DFT results

* atomic N adsorbed on bare hexagonal La2O3(0001), surface coverage 0.83 /nm²: r²SCAN+rVV10 (remark: a bond of the surface opens) net QTAIM charge of the adsorbate -0.64 e, vacuum energy level shift on adsorption 0.23 eV, size of the Hirshfeld-partitioned spin moment on the adsorbed species 0.52 μB
* SiF2CH3 adsorbed on the Si-terminated (112) surface of tetragonal MoSi2: rev-vdW-DF2 net atoms-in-molecules (AIM) charge of the adsorbate -0.06 e, ΔΦ upon adsorption (1 adsorbate per 1.24 nm²) 0.15 eV, largest harmonic frequency of the adsorbed species 3029 cm⁻¹